{"compound": "Si-terminated hexagonal MoSi2(10-11) covered with atomic chlorine", "system": "1.07 nm² of surface per periodic cell", "method": "RPBE//rev-vdW-DF2", "remark": "not checked against measurements", "average formation energy per adsorbed species at 0.9 per square nanometre, relative to Cl2 in the gas phase [eV]": -1.73, "average formation energy per adsorbed species at 3.7 per square nanometre, relative to Cl2 in the gas phase [eV]": -1.62}